Relaxed structures from a DFT study of the reaction O-Fe(iPr-amd)* + NH3 → O-Fe(NH2)* + HiPr-amd (co-reactant's ligand exchange; following O-H* + Fe(iPr-amd)2 → O-Fe(iPr-amd)* + HiPr-amd; the grafted Fe is bonded to one O and one OH of the surface; iPr-amd = N,N'-diisopropylacetamidinato) on α-cristobalite SiO2(101) with 4.9 single silanols per nm²

They can include metastable forms and reference structures, such as a clean host or a free molecule. Learned potentials proposed many of the starting structures, and made any amorphous part.

A slab (C8FeH35N3O64Si32, net moment 4 μB), relaxed in r2SCAN+rVV10 with the first 40 atoms held:
143
Lattice="12.8567 0 0 -2.0524 12.6918 0 0 0 25" pbc="T T F"
H 7.08 2.814 6
H 3.353 5.987 6
H -0.375 9.16 6
H 8.755 12.333 6
H 1.73 0.184 6.474
H 10.859 3.357 6.474
H 7.132 6.53 6.474
H 3.405 9.703 6.474
O 5.86 1.102 7.332
O 2.133 4.275 7.332
O 11.262 7.448 7.332
O 7.535 10.621 7.332
Si 6.589 2.542 7.355
Si 2.862 5.715 7.355
Si -0.866 8.888 7.355
Si 8.264 12.061 7.355
Si 2.254 0.294 7.843
O 9.266 0.518 7.774
Si 11.383 3.467 7.843
O 5.539 3.691 7.774
Si 7.656 6.64 7.843
O 1.812 6.864 7.774
Si 3.929 9.813 7.843
O 10.942 10.037 7.774
O 0 2.816 7.898
O 9.129 5.989 7.898
O 5.402 9.162 7.898
O 1.675 12.335 7.898
Si 5.232 0.017 8.345
O 2.383 1.84 8.29
Si 1.505 3.19 8.345
O 11.512 5.013 8.29
Si 10.634 6.363 8.345
O 7.785 8.186 8.29
Si 6.907 9.536 8.345
O 4.058 11.358 8.29
O 7.806 2.577 8.414
O 4.078 5.75 8.414
O 0.351 8.923 8.414
O 9.48 12.096 8.414
Si 9.108 1.72 8.853
O 10.407 2.678 8.864
Si 5.379 4.894 8.85
O 6.68 5.851 8.863
Si 1.65 8.066 8.855
O 2.956 9.017 8.863
Si 10.776 11.236 8.852
O -0.777 12.191 8.864
O 5.228 0.661 9.825
O 1.527 3.823 9.827
O 10.657 7.004 9.825
O 6.935 10.175 9.825
O 10.537 10.654 10.338
O 8.94 1.149 10.358
O 5.206 4.326 10.352
O 1.467 7.488 10.354
O 9.185 5.35 11.237
O 1.733 11.689 11.242
Si 4.549 0.417 11.273
O 0.068 2.161 11.252
Si 0.858 3.576 11.27
Si 9.98 6.761 11.261
O 5.453 8.538 11.251
Si 6.26 9.944 11.262
O 3.561 1.641 11.635
O -0.162 4.792 11.59
O 8.959 7.967 11.594
O 5.255 11.162 11.591
Si 9.414 1.37 11.892
Si 5.661 4.544 11.889
Si 1.918 7.724 11.893
Si 11.066 10.841 11.859
O -0.331 10.198 12.018
O 10.875 0.76 12.178
O 7.131 3.938 12.171
O 3.391 7.107 12.168
O -1.67 12.406 12.237
O 9.515 2.938 12.264
O 5.78 6.117 12.26
O 2.04 9.277 12.28
O 5.748 0.455 12.373
Si 12.438 1.103 12.389
O 2.001 3.599 12.41
Si 8.681 4.312 12.381
O 11.132 6.767 12.398
Si 4.937 7.485 12.373
O 7.411 9.954 12.4
Si 1.183 10.666 12.404
Si -0.392 5.911 12.737
Si 8.738 9.089 12.741
Si 5.019 12.303 12.711
O 8.343 0.598 12.833
Si 3.337 2.76 12.795
O 4.602 3.778 12.828
O 0.869 6.92 12.836
O 10.013 10.073 12.834
O 8.925 4.995 13.846
O 1.331 11.317 13.828
O -0.15 1.759 13.857
O 5.181 8.169 13.851
H 6.105 8.143 14.147
H 0.759 1.69 14.186
O 3.039 2.122 14.24
H 9.841 4.967 14.159
O -0.732 5.183 14.158
O 8.37 8.356 14.154
H 5.083 10.669 14.228
O 4.72 11.56 14.151
H -0.334 4.318 14.311
H 8.745 7.48 14.301
H 6.375 1.943 14.442
H 3.776 1.67 14.754
H 3.675 9.102 15.144
Fe 2.606 11.748 15.147
H 6.628 4.086 15.296
H 2.083 9.258 15.436
C 6.195 1.99 15.521
H 4.907 3.752 15.492
N 5.083 1.051 15.73
N 2.992 9.648 15.668
C 5.903 3.465 15.828
H 7.73 0.512 15.93
H 8.313 2.182 15.928
C 7.48 1.534 16.212
H -0.893 12.529 16.482
H 3.142 9.459 16.653
C 4.444 0.866 16.908
H 5.996 3.695 16.89
H 0.207 10.251 16.878
N 1.74 12.413 16.933
H 7.38 1.577 17.3
C 1.454 0.131 17.492
H 1.6 1.212 17.499
H 3.944 2.771 17.737
C 0.472 10.588 17.884
C 0.69 12.095 17.88
C 4.448 1.852 18.04
H 1.375 10.064 18.203
H -1.414 12.579 18.178
H 5.467 2.121 18.315
H -0.338 10.312 18.561
H 3.946 1.454 18.918
H 0.97 12.397 18.9

A slab (C8FeH32N2O64Si32), relaxed in r2SCAN+rVV10 with the first 40 atoms held:
139
Lattice="12.8567 0 0 -2.0524 12.6918 0 0 0 25" pbc="T T F"
H 7.08 2.814 6
H 3.353 5.987 6
H -0.375 9.16 6
H 8.755 12.333 6
H 1.73 0.184 6.474
H 10.859 3.357 6.474
H 7.132 6.53 6.474
H 3.405 9.703 6.474
O 5.86 1.102 7.332
O 2.133 4.275 7.332
O 11.262 7.448 7.332
O 7.535 10.621 7.332
Si 6.589 2.542 7.355
Si 2.862 5.715 7.355
Si -0.866 8.888 7.355
Si 8.264 12.061 7.355
Si 2.254 0.294 7.843
O 9.266 0.518 7.774
Si 11.383 3.467 7.843
O 5.539 3.691 7.774
Si 7.656 6.64 7.843
O 1.812 6.864 7.774
Si 3.929 9.813 7.843
O 10.942 10.037 7.774
O 0 2.816 7.898
O 9.129 5.989 7.898
O 5.402 9.162 7.898
O 1.675 12.335 7.898
Si 5.232 0.017 8.345
O 2.383 1.84 8.29
Si 1.505 3.19 8.345
O 11.512 5.013 8.29
Si 10.634 6.363 8.345
O 7.785 8.186 8.29
Si 6.907 9.536 8.345
O 4.058 11.358 8.29
O 7.806 2.577 8.414
O 4.078 5.75 8.414
O 0.351 8.923 8.414
O 9.48 12.096 8.414
Si 9.107 1.72 8.848
Si 5.381 4.897 8.847
O 10.407 2.676 8.865
O 6.681 5.852 8.863
Si 1.648 8.063 8.854
O 2.953 9.017 8.862
Si 10.778 11.236 8.856
O -0.779 12.195 8.862
O 5.257 0.639 9.845
O 1.513 3.799 9.839
O 10.654 7.01 9.821
O 6.924 10.188 9.82
O 8.912 1.143 10.344
O 1.451 7.455 10.335
O 10.567 10.658 10.348
O 5.211 4.335 10.35
O 9.193 5.352 11.234
O 5.44 8.531 11.213
O 1.645 11.691 11.179
Si 4.502 0.387 11.251
O 0.006 2.166 11.269
Si 0.828 3.563 11.278
Si 9.978 6.772 11.259
Si 6.243 9.934 11.251
O 3.568 1.654 11.608
O -0.167 4.795 11.6
O 8.951 7.972 11.591
O 5.219 11.143 11.589
Si 9.367 1.366 11.88
Si 5.668 4.578 11.883
Si 1.915 7.712 11.869
Si 11.059 10.847 11.884
O 3.387 7.089 12.125
O -0.346 10.212 12.11
O 10.815 0.725 12.166
O 7.131 3.96 12.173
O 2.038 9.276 12.189
O 9.497 2.929 12.253
O 5.786 6.143 12.262
O -1.701 12.419 12.256
Si 12.372 1.096 12.393
O 1.974 3.555 12.422
Si 8.688 4.319 12.379
O 11.131 6.783 12.391
Si 4.92 7.503 12.362
O 7.391 9.951 12.388
Si 1.199 10.66 12.397
O 5.627 0.33 12.463
Si -0.397 5.927 12.739
Si 8.718 9.092 12.742
Si 4.998 12.252 12.733
O 8.252 0.628 12.802
Si 3.35 2.778 12.766
O 4.595 3.812 12.81
O 0.87 6.922 12.828
O 9.984 10.086 12.834
O 8.95 4.989 13.844
O 5.124 8.221 13.814
O 1.486 11.313 13.794
O -0.262 1.756 13.868
H 9.875 4.983 14.137
O 3.176 2.099 14.224
O -0.759 5.205 14.158
H 6.03 8.219 14.153
O 8.357 8.363 14.154
H 4.688 10.609 14.239
O 4.764 11.573 14.204
H 0.591 1.58 14.283
H 6.722 2.529 14.342
H -0.335 4.361 14.344
H 8.738 7.492 14.313
Fe 2.636 12.668 14.488
H 3.994 2.094 14.811
C 6.556 2.456 15.422
H 5.278 4.21 15.443
N 5.444 1.51 15.541
H 7.005 4.558 15.596
H 8.075 0.932 15.677
H 8.686 2.591 15.746
H -0.243 11.697 15.838
C 6.212 3.87 15.895
C 7.858 1.94 16.033
H 1.659 10.015 16.076
N 2.193 12.599 16.367
C 4.982 0.947 16.684
C -0.094 11.986 16.881
H 1.664 0.34 16.997
H 6.106 3.932 16.98
H 7.816 1.916 17.124
C 1.787 10.33 17.113
C 1.376 11.793 17.248
H 2.834 10.193 17.391
H -0.738 11.371 17.513
H 1.172 9.695 17.753
C 5.229 1.407 18.09
H 5.905 2.253 18.124
H 1.532 12.115 18.286
H 4.287 1.7 18.557
H 5.651 0.596 18.686

A slab (C8FeH32N2O64Si32, net moment 4 μB), relaxed in r2SCAN+rVV10 with the first 40 atoms held:
139
Lattice="12.8567 0 0 -2.0524 12.6918 0 0 0 25" pbc="T T F"
H 7.08 2.814 6
H 3.353 5.987 6
H -0.375 9.16 6
H 8.755 12.333 6
H 1.73 0.184 6.474
H 10.859 3.357 6.474
H 7.132 6.53 6.474
H 3.405 9.703 6.474
O 5.86 1.102 7.332
O 2.133 4.275 7.332
O 11.262 7.448 7.332
O 7.535 10.621 7.332
Si 6.589 2.542 7.355
Si 2.862 5.715 7.355
Si -0.866 8.888 7.355
Si 8.264 12.061 7.355
Si 2.254 0.294 7.843
O 9.266 0.518 7.774
Si 11.383 3.467 7.843
O 5.539 3.691 7.774
Si 7.656 6.64 7.843
O 1.812 6.864 7.774
Si 3.929 9.813 7.843
O 10.942 10.037 7.774
O 0 2.816 7.898
O 9.129 5.989 7.898
O 5.402 9.162 7.898
O 1.675 12.335 7.898
Si 5.232 0.017 8.345
O 2.383 1.84 8.29
Si 1.505 3.19 8.345
O 11.512 5.013 8.29
Si 10.634 6.363 8.345
O 7.785 8.186 8.29
Si 6.907 9.536 8.345
O 4.058 11.358 8.29
O 7.806 2.577 8.414
O 4.078 5.75 8.414
O 0.351 8.923 8.414
O 9.48 12.096 8.414
Si 5.381 4.896 8.849
Si 9.107 1.719 8.852
O 10.407 2.676 8.865
O 6.681 5.852 8.862
Si 1.649 8.062 8.852
O 2.952 9.019 8.862
Si 10.779 11.236 8.854
O -0.777 12.194 8.863
O 5.222 0.656 9.831
O 1.521 3.822 9.828
O 10.654 7.007 9.823
O 6.927 10.192 9.819
O 1.462 7.446 10.332
O 10.573 10.656 10.346
O 8.927 1.144 10.355
O 5.216 4.336 10.354
O 9.195 5.353 11.244
O 5.447 8.539 11.215
Si 4.535 0.441 11.279
O 0.051 2.172 11.256
Si 0.84 3.588 11.267
Si 9.98 6.771 11.262
Si 6.251 9.942 11.254
O 1.694 11.728 11.28
O 3.569 1.682 11.64
O -0.178 4.804 11.584
O 8.958 7.976 11.592
O 5.23 11.149 11.602
Si 9.4 1.361 11.89
Si 5.673 4.578 11.888
Si 1.929 7.701 11.863
Si 11.074 10.853 11.877
O 3.402 7.086 12.131
O -0.327 10.218 12.099
O 10.862 0.75 12.17
O 7.134 3.954 12.181
O 2.056 9.269 12.169
O -1.671 12.423 12.243
O 9.501 2.927 12.262
O 5.805 6.146 12.256
O 5.73 0.459 12.391
Si 12.42 1.111 12.389
O 1.982 3.616 12.409
Si 8.689 4.315 12.386
O 11.135 6.79 12.395
Si 4.936 7.504 12.36
O 7.403 9.958 12.388
Si 1.215 10.639 12.413
Si -0.393 5.928 12.732
Si 8.732 9.1 12.74
Si 5.003 12.294 12.713
O 8.329 0.583 12.832
Si 3.337 2.813 12.788
O 4.597 3.83 12.824
O 0.878 6.92 12.821
O 10.001 10.092 12.831
O 5.156 8.222 13.814
O -0.191 1.769 13.86
O 8.95 4.985 13.853
O 1.478 11.199 13.866
H 9.873 4.976 14.148
H 0.71 1.702 14.206
O 3.068 2.189 14.25
O -0.747 5.202 14.151
H 6.063 8.185 14.151
O 8.372 8.377 14.156
H 4.842 10.63 14.23
O 4.657 11.578 14.164
H 6.489 2.311 14.299
H -0.321 4.357 14.331
H 8.767 7.515 14.325
H 3.861 1.882 14.771
Fe 2.623 12.133 14.976
H 6.762 4.435 15.254
C 6.392 2.321 15.39
H 5.055 4.038 15.477
H 7.975 0.858 15.649
H 8.53 2.538 15.609
N 5.318 1.354 15.652
C 6.07 3.768 15.773
C 7.737 1.875 15.962
H 0.579 10.437 16.728
H 1.456 0.016 16.771
H 6.184 3.95 16.842
C 4.808 1.067 16.86
N 2.092 12.609 16.855
H 7.739 1.906 17.054
C 0.979 10.658 17.721
C 1.89 0.207 17.756
H 1.93 10.134 17.829
H 2.024 1.285 17.863
H 4.342 2.854 17.925
C 1.169 12.16 17.88
C 4.924 1.942 18.072
H 5.957 2.241 18.235
H 0.283 10.273 18.467
H -0.87 12.562 18.517
H 1.588 12.349 18.878
H 4.558 1.438 18.963

A slab (C8FeH32N2O64Si32, net moment 4 μB), relaxed in r2SCAN+rVV10 with the first 40 atoms held:
139
Lattice="12.8567 0 0 -2.0524 12.6918 0 0 0 25" pbc="T T F"
H 7.08 2.814 6
H 3.353 5.987 6
H -0.375 9.16 6
H 8.755 12.333 6
H 1.73 0.184 6.474
H 10.859 3.357 6.474
H 7.132 6.53 6.474
H 3.405 9.703 6.474
O 5.86 1.102 7.332
O 2.133 4.275 7.332
O 11.262 7.448 7.332
O 7.535 10.621 7.332
Si 6.589 2.542 7.355
Si 2.862 5.715 7.355
Si -0.866 8.888 7.355
Si 8.264 12.061 7.355
Si 2.254 0.294 7.843
O 9.266 0.518 7.774
Si 11.383 3.467 7.843
O 5.539 3.691 7.774
Si 7.656 6.64 7.843
O 1.812 6.864 7.774
Si 3.929 9.813 7.843
O 10.942 10.037 7.774
O 0 2.816 7.898
O 9.129 5.989 7.898
O 5.402 9.162 7.898
O 1.675 12.335 7.898
Si 5.232 0.017 8.345
O 2.383 1.84 8.29
Si 1.505 3.19 8.345
O 11.512 5.013 8.29
Si 10.634 6.363 8.345
O 7.785 8.186 8.29
Si 6.907 9.536 8.345
O 4.058 11.358 8.29
O 7.806 2.577 8.414
O 4.078 5.75 8.414
O 0.351 8.923 8.414
O 9.48 12.096 8.414
Si 5.38 4.896 8.848
Si 9.106 1.719 8.852
O 10.408 2.674 8.866
O 6.681 5.851 8.862
Si 1.649 8.061 8.851
O 2.951 9.019 8.863
Si 10.779 11.237 8.855
O -0.776 12.194 8.863
O 5.224 0.662 9.831
O 1.53 3.814 9.832
O 10.663 7.007 9.821
O 6.925 10.192 9.82
O 1.462 7.427 10.323
O 8.913 1.15 10.356
O 5.211 4.332 10.35
O 10.569 10.666 10.351
O 9.228 5.321 11.227
O 5.464 8.518 11.207
Si 4.549 0.428 11.281
O 0.079 2.142 11.251
Si 0.859 3.564 11.273
Si 9.997 6.748 11.26
Si 6.263 9.922 11.259
O 1.714 11.712 11.255
O -0.169 4.77 11.596
O 8.964 7.942 11.598
O 5.234 11.115 11.631
O 3.579 1.656 11.675
Si 9.403 1.349 11.887
Si 5.686 4.568 11.879
Si 1.939 7.678 11.851
Si 11.08 10.839 11.882
O 10.868 0.73 12.128
O 3.414 7.066 12.115
O 2.065 9.247 12.143
O -0.315 10.209 12.075
O 7.149 3.944 12.15
O 9.508 2.908 12.288
O 5.821 6.134 12.255
O -1.669 12.403 12.285
O 5.747 0.444 12.391
Si 12.419 1.095 12.382
O 1.998 3.592 12.418
Si 8.701 4.303 12.379
O 11.154 6.77 12.39
Si 4.946 7.487 12.353
O 7.423 9.935 12.385
Si 1.232 10.62 12.383
Si -0.378 5.905 12.735
Si 8.745 9.069 12.742
Si 5.014 12.275 12.725
O 8.348 0.553 12.835
Si 3.358 2.804 12.808
O 4.612 3.826 12.823
O 0.895 6.897 12.816
O 10.02 10.057 12.832
O -0.234 1.781 13.848
O 8.951 5.006 13.832
O 5.157 8.205 13.808
O 1.506 11.176 13.832
H 9.867 4.981 14.143
H 6.062 8.168 14.149
O -0.729 5.187 14.159
O 8.387 8.345 14.159
O 4.651 11.595 14.191
H 0.633 1.658 14.255
O 3.092 2.211 14.285
H -0.335 4.321 14.317
H 8.736 7.457 14.296
H 4.848 10.652 14.288
H 6.99 2.082 14.482
H 3.84 1.913 14.851
H 5.917 3.417 14.91
Fe 2.584 12.129 14.991
C 6.696 2.756 15.291
H -0.89 12.321 15.381
H 7.564 3.365 15.548
H 0.204 10.115 16.014
N 5.077 1.124 16.108
H 7.698 0.412 16.339
C -0.978 12.567 16.443
C 6.207 1.967 16.492
H 1.108 0.962 16.554
N 1.437 12.375 16.669
H -1.947 12.211 16.801
C 4.134 0.776 17.014
C 7.331 1.119 17.087
C 0.117 10.392 17.067
C 0.173 11.908 17.203
H 5.878 2.687 17.253
H 8.167 1.746 17.405
H -0.826 10.004 17.454
H 0.938 9.924 17.612
H 6.98 0.548 17.949
H 3.719 2.635 17.984
C 3.86 1.585 18.245
H 0.09 12.164 18.268
H 2.976 1.23 18.768
H 4.709 1.532 18.93

A slab (FeH17NO64Si32, net moment 4 μB), relaxed in r2SCAN+rVV10 with the first 40 atoms held:
115
Lattice="12.8567 0 0 -2.0524 12.6918 0 0 0 25" pbc="T T F"
H 7.08 2.814 6
H 3.353 5.987 6
H -0.375 9.16 6
H 8.755 12.333 6
H 1.73 0.184 6.474
H 10.859 3.357 6.474
H 7.132 6.53 6.474
H 3.405 9.703 6.474
O 5.86 1.102 7.332
O 2.133 4.275 7.332
O 11.262 7.448 7.332
O 7.535 10.621 7.332
Si 6.589 2.542 7.355
Si 2.862 5.715 7.355
Si -0.866 8.888 7.355
Si 8.264 12.061 7.355
Si 2.254 0.294 7.843
O 9.266 0.518 7.774
Si 11.383 3.467 7.843
O 5.539 3.691 7.774
Si 7.656 6.64 7.843
O 1.812 6.864 7.774
Si 3.929 9.813 7.843
O 10.942 10.037 7.774
O 0 2.816 7.898
O 9.129 5.989 7.898
O 5.402 9.162 7.898
O 1.675 12.335 7.898
Si 5.232 0.017 8.345
O 2.383 1.84 8.29
Si 1.505 3.19 8.345
O 11.512 5.013 8.29
Si 10.634 6.363 8.345
O 7.785 8.186 8.29
Si 6.907 9.536 8.345
O 4.058 11.358 8.29
O 7.806 2.577 8.414
O 4.078 5.75 8.414
O 0.351 8.923 8.414
O 9.48 12.096 8.414
Si 9.11 1.721 8.849
O 10.407 2.679 8.865
Si 5.378 4.894 8.856
O 6.68 5.849 8.862
Si 1.649 8.062 8.851
O 2.951 9.021 8.862
Si 10.779 11.236 8.854
O -0.776 12.193 8.862
O 1.509 3.847 9.811
O 10.649 7.011 9.821
O 6.942 10.184 9.819
O 5.229 0.636 9.851
O 1.459 7.449 10.332
O 10.569 10.656 10.345
O 8.943 1.143 10.351
O 5.199 4.337 10.363
O 0.061 2.19 11.247
O 9.166 5.377 11.24
O 5.438 8.534 11.206
Si 6.25 9.93 11.243
Si 4.512 0.435 11.286
Si 0.833 3.617 11.252
Si 9.967 6.786 11.259
O 1.651 11.734 11.278
O -0.2 4.82 11.57
O 8.954 8.002 11.582
O 5.233 11.154 11.555
O 3.582 1.691 11.664
Si 9.411 1.388 11.883
Si 5.653 4.57 11.902
Si 1.914 7.706 11.866
Si 11.051 10.868 11.881
O 3.389 7.102 12.141
O -0.358 10.217 12.121
O 10.869 0.787 12.195
O 9.496 2.954 12.243
O 7.12 3.953 12.174
O 2.031 9.277 12.17
O -1.677 12.439 12.226
O 5.783 6.142 12.264
Si 12.436 1.139 12.393
O 1.998 3.677 12.36
Si 8.67 4.334 12.383
O 11.117 6.8 12.396
Si 4.927 7.506 12.362
O 7.38 9.959 12.396
Si 1.183 10.639 12.413
O 5.686 0.378 12.453
Si -0.412 5.935 12.729
Si 8.718 9.11 12.743
Si 5.037 12.273 12.687
O 8.316 0.609 12.804
Si 3.305 2.831 12.81
O 0.86 6.927 12.818
O 9.971 10.121 12.834
O 4.597 3.816 12.858
O 8.925 5.001 13.848
O 5.16 8.241 13.806
O -0.14 1.799 13.852
O 1.468 11.213 13.864
O -0.763 5.206 14.144
O 4.73 11.559 14.146
H 0.783 1.793 14.155
O 2.932 2.21 14.236
H 9.842 4.971 14.16
H 6.061 8.177 14.154
O 8.362 8.375 14.152
H 4.908 10.612 14.244
H -0.316 4.377 14.346
H 8.762 7.516 14.325
Fe 2.706 12.363 14.574
H 3.686 1.887 14.887
N 4.841 1.212 15.7
H 5.671 1.796 15.667
H 4.599 1.115 16.68

A slab (FeH17NO64Si32, net moment 4 μB), relaxed in r2SCAN+rVV10 with the first 40 atoms held:
115
Lattice="12.8567 0 0 -2.0524 12.6918 0 0 0 25" pbc="T T F"
H 7.08 2.814 6
H 3.353 5.987 6
H -0.375 9.16 6
H 8.755 12.333 6
H 1.73 0.184 6.474
H 10.859 3.357 6.474
H 7.132 6.53 6.474
H 3.405 9.703 6.474
O 5.86 1.102 7.332
O 2.133 4.275 7.332
O 11.262 7.448 7.332
O 7.535 10.621 7.332
Si 6.589 2.542 7.355
Si 2.862 5.715 7.355
Si -0.866 8.888 7.355
Si 8.264 12.061 7.355
Si 2.254 0.294 7.843
O 9.266 0.518 7.774
Si 11.383 3.467 7.843
O 5.539 3.691 7.774
Si 7.656 6.64 7.843
O 1.812 6.864 7.774
Si 3.929 9.813 7.843
O 10.942 10.037 7.774
O 0 2.816 7.898
O 9.129 5.989 7.898
O 5.402 9.162 7.898
O 1.675 12.335 7.898
Si 5.232 0.017 8.345
O 2.383 1.84 8.29
Si 1.505 3.19 8.345
O 11.512 5.013 8.29
Si 10.634 6.363 8.345
O 7.785 8.186 8.29
Si 6.907 9.536 8.345
O 4.058 11.358 8.29
O 7.806 2.577 8.414
O 4.078 5.75 8.414
O 0.351 8.923 8.414
O 9.48 12.096 8.414
Si 9.102 1.718 8.845
Si 5.38 4.893 8.848
O 10.408 2.671 8.865
O 6.681 5.848 8.865
Si 1.648 8.065 8.863
O 2.956 9.014 8.864
Si 10.774 11.245 8.855
O -0.768 12.184 8.866
O 5.282 0.632 9.835
O 1.571 3.792 9.84
O 10.678 6.998 9.826
O 6.921 10.162 9.832
O 8.867 1.131 10.327
O 5.204 4.31 10.347
O 1.446 7.515 10.371
O 10.504 10.762 10.374
O 0.15 2.033 11.186
O 9.26 5.28 11.208
O 1.872 11.547 11.216
Si 4.656 0.293 11.279
Si 0.904 3.462 11.267
Si 10.04 6.699 11.272
O 5.535 8.454 11.265
Si 6.295 9.885 11.29
O 3.585 1.469 11.625
O -0.126 4.651 11.612
O 9.021 7.891 11.647
O 5.266 11.068 11.672
Si 9.424 1.297 11.834
O 10.89 0.63 11.944
Si 5.717 4.492 11.871
Si 1.922 7.657 11.918
O -0.327 10.215 11.915
Si 11.06 10.858 11.889
O 7.191 3.887 12.101
O 3.415 7.067 12.092
O 9.578 2.859 12.229
Si 8.747 4.237 12.345
O 5.78 6.041 12.304
O 5.807 0.361 12.412
Si 12.379 1.096 12.366
O 2.063 3.439 12.411
O 11.207 6.67 12.39
Si 4.954 7.431 12.386
O 1.981 9.193 12.411
O 7.483 9.899 12.386
Si 1.185 10.603 12.365
O -1.656 12.393 12.466
Si 3.428 2.648 12.708
O 8.403 0.545 12.828
O 4.688 3.644 12.804
Si -0.349 5.777 12.757
O 0.923 6.771 12.84
Si 8.787 9.032 12.772
Si 5.095 12.221 12.804
O 10.064 10.025 12.856
O 12.449 1.93 13.737
O 8.965 4.915 13.812
O 1.209 11.392 13.751
O 5.099 8.102 13.859
O 3.282 1.913 14.198
H -0.506 4.055 14.15
H 9.869 4.874 14.154
O -0.687 5.009 14.153
H 5.996 8.227 14.195
O 8.45 8.332 14.202
H 8.752 7.426 14.327
O 4.982 11.597 14.29
H 4.467 10.792 14.393
Fe 0.145 12.684 14.486
H 0.037 1.45 14.569
H 4.066 1.998 14.75
N 0.836 0.696 15.632
H 0.217 0.047 16.104
H 1.123 1.381 16.323

A slab (FeH17NO64Si32, net moment 4 μB), relaxed in r2SCAN+rVV10 with the first 40 atoms held:
115
Lattice="12.8567 0 0 -2.0524 12.6918 0 0 0 25" pbc="T T F"
H 7.08 2.814 6
H 3.353 5.987 6
H -0.375 9.16 6
H 8.755 12.333 6
H 1.73 0.184 6.474
H 10.859 3.357 6.474
H 7.132 6.53 6.474
H 3.405 9.703 6.474
O 5.86 1.102 7.332
O 2.133 4.275 7.332
O 11.262 7.448 7.332
O 7.535 10.621 7.332
Si 6.589 2.542 7.355
Si 2.862 5.715 7.355
Si -0.866 8.888 7.355
Si 8.264 12.061 7.355
Si 2.254 0.294 7.843
O 9.266 0.518 7.774
Si 11.383 3.467 7.843
O 5.539 3.691 7.774
Si 7.656 6.64 7.843
O 1.812 6.864 7.774
Si 3.929 9.813 7.843
O 10.942 10.037 7.774
O 0 2.816 7.898
O 9.129 5.989 7.898
O 5.402 9.162 7.898
O 1.675 12.335 7.898
Si 5.232 0.017 8.345
O 2.383 1.84 8.29
Si 1.505 3.19 8.345
O 11.512 5.013 8.29
Si 10.634 6.363 8.345
O 7.785 8.186 8.29
Si 6.907 9.536 8.345
O 4.058 11.358 8.29
O 7.806 2.577 8.414
O 4.078 5.75 8.414
O 0.351 8.923 8.414
O 9.48 12.096 8.414
Si 9.107 1.721 8.848
O 10.408 2.677 8.864
Si 5.377 4.89 8.854
O 6.678 5.848 8.863
Si 1.65 8.065 8.856
O 2.954 9.019 8.863
Si 10.78 11.238 8.855
O -0.776 12.195 8.863
O 5.263 0.661 9.819
O 1.53 3.836 9.823
O 10.653 7.011 9.821
O 6.898 10.169 9.834
O 8.929 1.148 10.35
O 5.19 4.302 10.348
O 1.456 7.491 10.353
O 10.581 10.671 10.354
Si 4.559 0.416 11.244
O 0.068 2.186 11.239
O 9.15 5.388 11.23
O 1.729 11.695 11.222
Si 0.857 3.602 11.264
Si 9.966 6.786 11.257
O 5.452 8.543 11.311
Si 6.248 9.95 11.292
O 3.549 1.636 11.553
O -0.159 4.813 11.592
O 8.969 8.012 11.585
O 5.25 11.177 11.643
Si 9.416 1.402 11.873
Si 5.648 4.519 11.888
Si 1.913 7.72 11.893
Si 11.073 10.883 11.886
O -0.321 10.266 12.122
O 10.871 0.778 12.155
O 9.527 2.971 12.221
O 7.125 3.923 12.152
O 5.754 6.089 12.242
O 3.378 7.095 12.152
O 2.034 9.282 12.26
O -1.667 12.453 12.252
O 5.727 0.464 12.373
Si 12.424 1.143 12.38
O 2.012 3.611 12.4
Si 8.668 4.332 12.368
O 11.119 6.782 12.391
Si 4.923 7.463 12.409
O 7.421 9.988 12.405
Si 1.221 10.683 12.407
Si 3.328 2.727 12.732
Si -0.407 5.93 12.742
Si 8.744 9.119 12.748
Si 5.024 12.358 12.719
O 8.348 0.643 12.831
O 4.599 3.725 12.833
O 0.853 6.937 12.837
O 10.012 10.115 12.843
O -0.195 1.822 13.843
O 8.909 5 13.834
O 1.511 11.381 13.817
O 5.127 8.071 13.903
O 2.998 1.946 14.123
H 3.284 1.023 14.186
H 0.712 1.778 14.176
H 9.82 4.966 14.159
O -0.763 5.198 14.154
H 6.04 8.142 14.212
O 8.394 8.386 14.159
O 4.693 11.729 14.212
H -0.368 4.336 14.322
H 8.773 7.516 14.322
H 5.367 11.282 14.739
Fe 2.886 10.862 14.962
H 4.023 8.939 16.077
N 3.73 9.886 16.284
H 3.585 9.974 17.28
